Simulation summary

NO on Si(100)-(2×1) with each dimer atom capped by a single H, coverage 0.85 per nm², reacted: its N on 2 Si, inserted into a surface bond, and in the surface 1 Si-Si bond opened / HSE06-D3//r²SCAN+rVV10 (remark: not checked against measurements; other products may be lower) / adsorption energy with surface reaction, referenced to the gas-phase molecule (exothermic negative): -1.26 eV
BF3 on amorphous SiO2 with 4.1 OH/nm², coverage 0.69 per nm², reacted: split into BF2 (on O) and F (on Si), 1 B-F bond opened / r²SCAN+rVV10 (remark: this method missed its lab check; one small patch, and a learned potential made the glass; the surface is metastable, as it has a lower form; other products may be lower) / adsorption energy with surface reaction, referenced to the gas-phase molecule (exothermic negative): -1.48 eV
SiMe3(NEt2) adsorbed on bare Co(0001), coverage 0.68 per nm², reacted: split into SiC6H16N (on Co) and CH3 (on Co), 1 Si-C bond opened / rev-vdW-DF2 (remark: the same calculation in r2SCAN+rVV10 missed its lab check; other products may be lower) / adsorption energy with surface reaction, referenced to the gas-phase molecule (exothermic negative): -1.37 eV
HBr adsorbed on θ-TaN(0001), with a full layer of NH in the places of the next N, coverage 1.12 per nm², reacted: split into Br (unbound) and H (on N), 1 Br-H bond opened / vdW-DF2 (remark: not checked against measurements; an idealized termination; other products may be lower) / adsorption energy with surface reaction, referenced to the gas-phase molecule (exothermic negative): -0.45 eV
C2H4 on clean Ta(110), coverage 0.81 per nm², reacted: split into C2H2 (on Ta) and 2 × H (on Ta), 2 C-H bonds opened / vdW-DF2 (remark: the same calculation in r2SCAN+rVV10 missed its lab check; other products may be lower) / adsorption energy with surface reaction, referenced to the gas-phase molecule (exothermic negative): -3.16 eV
HfCl4 adsorbed on bare bixbyite In2O3(111), coverage 0.56 per nm², reacted: split into HfCl3 (on In and O) and Cl (on In), 1 Hf-Cl bond opened / r²SCAN+rVV10 (remark: not checked against measurements; other products may be lower) / adsorption energy with surface reaction, referenced to the gas-phase molecule (exothermic negative): -3.62 eV
Mo(C6H6)2 on clean Ru(0001), coverage 0.99 per nm², reacted: split into MoC12H10 (on Ru) and 2 × H (on Ru), 2 Mo-C and 2 C-H bonds opened / rev-vdW-DF2 (remark: the same calculation in r2SCAN+rVV10 missed its lab check; other products may be lower) / adsorption energy with surface reaction, referenced to the gas-phase molecule (exothermic negative): -3.47 eV
HBr on clean Mo(110), coverage 0.89 per nm², reacted: split into Br (on Mo) and H (on Mo), 1 Br-H bond opened / rev-vdW-DF2 (remark: the same calculation in r2SCAN+rVV10 missed its lab check; other products may be lower) / adsorption energy with surface reaction, referenced to the gas-phase molecule (exothermic negative): -3.08 eV
HCHO on H-terminated Si0.5Ge0.5(100)-(2×1), with one H per dimer atom, coverage 0.82 per nm², reacted: CH3O (with H from the surface, on Si) / rev-vdW-DF2//r²SCAN+rVV10 (remark: not checked against measurements; one random arrangement of the alloy; other products may be lower) / adsorption energy with surface reaction, referenced to the gas-phase molecule (exothermic negative): -1.94 eV
AlHMe2 adsorbed on bare W(110), coverage 0.88 per nm², reacted: split into AlCH4 (on W) and CH3 (on W), 1 Al-C bond opened / rev-vdW-DF2 (remark: the same calculation in r2SCAN+rVV10 missed its lab check; counts from the monomer, though the vapour can be largely dimers; other products may be lower) / adsorption energy with surface reaction, referenced to the gas-phase molecule (exothermic negative): -3.42 eV
hexafluoroacetylacetone (enol) adsorbed on hydroxylated α-Al2O3(0001), with 15.3 bridging OH per nm², coverage 0.73 per nm², reacted: split into C5HO2F6 (unbound) and H (on O), 1 O-H bond opened / RPBE-D3//r²SCAN+rVV10 (remark: not checked against measurements; other products may be lower) / adsorption energy with surface reaction, referenced to the gas-phase molecule (exothermic negative): -1.15 eV
SiH3(NiPr2) adsorbed on hydroxylated wurtzite ZnO(10-10), with 3.0 terminal OH, 3.0 bridging OH and 3.0 H2O per nm², coverage 0.75 per nm², reacted: SiC6H18N (with H from the surface, on O), 1 Si-H bond opened and 1 N-H bond formed / HSE06-D3//r²SCAN+rVV10 (remark: not checked against measurements; other products may be lower) / adsorption energy with surface reaction, referenced to the gas-phase molecule (exothermic negative): -0.98 eV
trifluoroacetylacetone (enol) adsorbed on hydroxylated monoclinic ZrO2(-111), with 4.5 bridging OH per nm², coverage 0.75 per nm², reacted: split into C5H4O2F3 (on Zr) and H (on O), 1 O-H bond opened / rev-vdW-DF2//r²SCAN+rVV10 (remark: not checked against measurements; other products may be lower) / adsorption energy with surface reaction, referenced to the gas-phase molecule (exothermic negative): -1.51 eV
TiCl4 on bare CoSi2(111) terminated by a Si-Co-Si trilayer, coverage 0.91 per nm², reacted: split into TiCl3 (on Co and Si) and Cl (on Co and Si), 1 Ti-Cl bond opened / r²SCAN+rVV10 (remark: not checked against measurements; other products may be lower) / adsorption energy with surface reaction, referenced to the gas-phase molecule (exothermic negative): -1.55 eV
B2H6 adsorbed on bare monoclinic HfO2(-111), coverage 0.76 per nm², reacted: 1 of its B on 1 O, 3 of its H on 1 Hf, 1 of its B on 1 Hf, rearranged, and in the adsorbate 1 B-H bond opened / r²SCAN+rVV10 (remark: not checked against measurements; other products may be lower) / adsorption energy with surface reaction, referenced to the gas-phase molecule (exothermic negative): -1.85 eV
NbCl5 on bare TiO2 anatase (101), coverage 0.86 per nm², reacted: split into NbCl4 (on O and Ti) and Cl (on Ti), 1 Nb-Cl bond opened / ωB97M-V//r²SCAN+rVV10 (remark: not checked against measurements; other products may be lower) / adsorption energy with surface reaction, referenced to the gas-phase molecule (exothermic negative): -2.61 eV
F2 adsorbed on the hydroxylated (110) surface of rutile SnO2 carrying 4.7 terminal and 4.7 bridging OH per nm², coverage 0.78 per nm², reacted: split into OHF (with OH from the surface, unbound) and F (on Sn), 1 F-F bond opened / HSE06-D3//r²SCAN+rVV10 (remark: not checked against measurements; depends on the slab's thickness; other products may be lower) / adsorption energy with surface reaction, referenced to the gas-phase molecule (exothermic negative): -1.97 eV
Si2Cl6 adsorbed on the bare a-InGaZnO4 surface (a = amorphous), coverage 0.86 per nm², reacted: split into Si2Cl5 (on O and Zn) and Cl (on Ga), 1 Si-Cl bond opened / rev-vdW-DF2//r²SCAN+rVV10 (remark: not checked against measurements; one small patch, and a learned potential made the glass; other products may be lower) / adsorption energy with surface reaction, referenced to the gas-phase molecule (exothermic negative): -2.86 eV
clean AlN(10-10) with adsorbed XeF2, coverage 1.08 per nm², reacted: split into Xe (on Al) and 2 × F (on Al), 2 Xe-F bonds opened / r²SCAN+rVV10 (remark: not checked against measurements) / adsorption energy with surface reaction, referenced to the gas-phase molecule (exothermic negative): -7.11 eV
BCl3 on a Ge(100)-(2×1) slab whose dimers each hold one OH and one H, with all OH on the same side of the row, coverage 0.78 per nm², reacted: split into BOHCl2 (with OH from the surface, unbound) and Cl (on Ge), 1 B-Cl bond opened / HSE06-D3//r²SCAN+rVV10 (remark: not checked against measurements; other products may be lower) / adsorption energy with surface reaction, referenced to the gas-phase molecule (exothermic negative): -1.95 eV
MeCHO adsorbed on amorphous Si3N4 with 4.3 NH2 and 4.3 NH per nm², coverage 0.86 per nm², reacted: its O on 1 Si, 1 of its C on 1 N, inserted into a surface bond, and in the surface 1 Si-N bond opened / r²SCAN+rVV10 (remark: not checked against measurements; one small patch, and a learned potential made the glass; the surface is metastable, as it has a lower form; other products may be lower) / adsorption energy with surface reaction, referenced to the gas-phase molecule (exothermic negative): -1.61 eV
clean GaN(10-10) with adsorbed HCl, coverage 1.01 per nm², reacted: split into Cl (on Ga) and H (on N), 1 Cl-H bond opened / r²SCAN+rVV10 (remark: not checked against measurements) / adsorption energy with surface reaction, referenced to the gas-phase molecule (exothermic negative): -3.16 eV
Ga(CH3)3 adsorbed on the clean InP(110) surface, coverage 0.68 per nm², reacted: split into GaC2H6 (on P) and CH3 (on In), 1 Ga-C bond opened / r²SCAN+rVV10 (remark: this method missed its lab check; other products may be lower) / adsorption energy with surface reaction, referenced to the gas-phase molecule (exothermic negative): -1.37 eV
SiBr4 on clean Cu(111), coverage 1.14 per nm², reacted: split into SiBr3 (on Cu) and Br (on Cu), 1 Br-Si bond opened / r²SCAN+rVV10 (remark: this method missed its lab check; other products may be lower) / adsorption energy with surface reaction, referenced to the gas-phase molecule (exothermic negative): -2.26 eV
NEt3 adsorbed on TiN(111), with a full layer of O in the places of the next N, and H on one O in three, coverage 1.08 per nm², reacted: C6H16N (with H from the surface, unbound) / vdW-DF2 (remark: not checked against measurements; an idealized termination; other products may be lower) / adsorption energy with surface reaction, referenced to the gas-phase molecule (exothermic negative): -1.13 eV
GeH4 adsorbed on bare Rh(111), coverage 1.01 per nm², reacted: split into GeH (on Rh) and 3 × H (on Rh), 3 Ge-H bonds opened / rev-vdW-DF2 (remark: the same calculation in r2SCAN+rVV10 missed its lab check) / adsorption energy with surface reaction, referenced to the gas-phase molecule (exothermic negative): -3.63 eV
acetic acid adsorbed on Ir(111), with a quarter layer of O in fcc hollows (2×2), coverage 0.98 per nm², reacted: split into C2H3O (on Ir and O) and OH (on Ir), 1 C-O bond opened / r²SCAN+rVV10 (remark: not checked against measurements; other products may be lower) / adsorption energy with surface reaction, referenced to the gas-phase molecule (exothermic negative): -1.47 eV
adsorbed SiCl4 on hydroxylated hexagonal-phase La2O3(0001) with a hydroxyl density of 10.0 OH nm⁻², coverage 0.83 per nm², reacted: split into SiCl3 (on O) and Cl (on La), 1 Si-Cl bond opened / r²SCAN+rVV10 (remark: not checked against measurements; one of several forms of this termination; the surface is metastable, as it has a lower form; other products may be lower) / adsorption energy with surface reaction, referenced to the gas-phase molecule (exothermic negative): -3.16 eV
HCl on bare WC(0001) (W termination), coverage 1.14 per nm², reacted: split into Cl (on W) and H (on W), 1 Cl-H bond opened / r²SCAN+rVV10 (remark: this method missed its lab check; other products may be lower) / adsorption energy with surface reaction, referenced to the gas-phase molecule (exothermic negative): -3.50 eV
clean NiAl(110) with adsorbed H2Se, coverage 1.08 per nm², reacted: split into Se (on Al and Ni) and 2 × H (on Ni), 2 Se-H bonds opened / vdW-DF2 (remark: the same calculation in r2SCAN+rVV10 missed its lab check; other products may be lower) / adsorption energy with surface reaction, referenced to the gas-phase molecule (exothermic negative): -1.77 eV
octafluorocyclobutane adsorbed on bare C54-TiSi2(001), coverage 0.64 per nm², reacted: split into F (on Ti), C4F5 (on Ti) and 2 × F (on Si and Ti), 3 C-F bonds opened / r²SCAN+rVV10 (remark: not checked against measurements; the thin slab distorts; the surface is metastable, as it has a lower form; other products may be lower) / adsorption energy with surface reaction, referenced to the gas-phase molecule (exothermic negative): -6.47 eV